DFT results

Pd₅CdSe (P4/mmm, tetragonal) was studied in r²SCAN, where its volume-normalised absorption cross-section of a small spherical particle in water over 400–700 nm equals 18 μm²/μm³ and its volume-normalised absorption cross-section of a small spherical particle in water over 700–1350 nm equals 3.3 μm²/μm³.